DFT results

orthorhombic ordered Hf1.75Ti0.25CN (space group Pmm2), molybdenum substitutional on hafnium (MoHf) (site 5 of 5), 1 in 14 by DFT (PBE) -> D(E) averaged from about 0.4 eV below to about 0.4 eV above E_F 0.258 states/eV per atom
hexagonal NbWSe4 (space group P-6m2), neutral selenium vacancy (VSe) (next to 3 W), 24-atom cell by DFT-LDA (remark: doubtful) -> D(E) averaged from about 0.4 eV below to about 0.4 eV above E_F 0.490 states/eV per atom
orthorhombic NbW3S8 (space group Pmm2) by r2SCAN+D3(BJ) -> D(E) averaged from about 0.4 eV below to about 0.4 eV above E_F 0.212 states/eV per atom
B11 ZrAg (space group P4/nmm), neutral zirconium vacancy (VZr), 32-atom cell by DFT (PBEsol) -> D(E) averaged from about 0.4 eV below to about 0.4 eV above E_F 0.625 states/eV per atom
tetragonal TiMoN (space group I-4m2), under +0.8% of biaxial strain in the (001) plane by DFT (PBE) -> D(E) averaged from about 0.4 eV below to about 0.4 eV above E_F 0.637 states/eV per atom
tetragonal WGe2 (space group I4/mmm) by optB88-vdW -> D(E) averaged from about 0.4 eV below to about 0.4 eV above E_F 0.274 states/eV per atom
rhombohedral ordered Hf0.5Zr0.5C (space group R-3m) by DFT (PBE) -> D(E) averaged from about 0.4 eV below to about 0.4 eV above E_F 0.152 states/eV per atom
Hf2TiC3 (space group Immm), N substituting for C (site 1 of 2), 16.7% N by DFT-LDA -> D(E) averaged from about 0.4 eV below to about 0.4 eV above E_F 0.179 states/eV per atom
L12 AlCu3 (space group Pm-3m), Sn substituting for Cu, 1 in 24 by DFT (PBEsol) -> D(E) averaged from about 0.4 eV below to about 0.4 eV above E_F 0.280 states/eV per atom
trigonal Hf3S2Se3Te (space group P3m1), arsenic substitutional on sulfur (AsS) (site 2 of 2), 1 in 8 by PBE+D3(BJ) (remark: doubtful: the average over energy may be far from the value at the Fermi level itself, and can even change the other way) -> D(E) averaged from about 0.4 eV below to about 0.4 eV above E_F 0.193 states/eV per atom
CdGeP2 (space group R3m) by rev-vdW-DF2 -> D(E) averaged from about 0.4 eV below to about 0.4 eV above E_F 0.269 states/eV per atom
Ti2TaNbRu4 (space group P4/mmm) by r2SCAN+SOC (remark: doubtful) -> D(E) averaged from about 0.4 eV below to about 0.4 eV above E_F 0.714 states/eV per atom